RuO2 (P42/mnm) | AM05 (remark: doubtful: it includes the strain energy of another functional's geometry) | heat of formation -1.1 eV atom⁻¹; vs experiment: formation enthalpy = -1.054 eV/atom
rhombohedral PbSnSTe (R3m, No. 160) | PW91 (remark: doubtful: it includes the strain energy of another functional's geometry) | heat of formation -0.4 eV atom⁻¹